Calculated properties

| compound | symmetry | method | remark | result |
|---|---|---|---|---|
| orthorhombic Ru2FeNb3Ti6 | Cmmm, No. 65 | HSE06 | doubtful: a missing or small moment may come from starting with too little spin, or none | density of states within about 0.4 eV of the Fermi energy 0.634 states/eV per atom |
| monoclinic C7H8N4Se | P2_1, No. 4 | MACE-MPA-0+D3(BJ) (machine-learned potential) | - | Hill shear modulus 5.37 GPa; Young's modulus E in the Hill approximation 14.43 GPa; VRH Poisson's ratio 0.344 |
| CuAgBiO3 | Pc | AM05 | doubtful: the gap is so narrow that the bands may be crossed or inverted | calculated energy gap 0.05 eV |
| tetragonal CSe2 (carbon diselenide) | P4_2/mnm, No. 136 | HSE06+D3 | - | average volume per atom 35.7 Å³/atom |